Computed values

PBEsol on r2SCAN+rVV10 geometries predicts that rock-salt MgO with 2 Be for Mg in 16 formula units (one quasi-random cell, (111) film at +1% biaxial strain, space group P1, pseudocubic axes a ≤ b ≤ c) (remark: not checked against measurements) has a mean Born effective charge of Be along a of 1.90 e, a mean Born effective charge of Be along b of 1.90 e, a mean Born effective charge of Be along c of 1.95 e, a mean Born effective charge of Mg along a of 1.97 e, a mean Born effective charge of Mg along b of 1.97 e and a mean Born effective charge of Mg along c of 1.97 e.